Calculated properties

V<sub>4</sub>As<sub>2</sub>N (space group Pbam)
functional: DFT (r2SCAN)
net magnetic moment: 0.09 μB per atom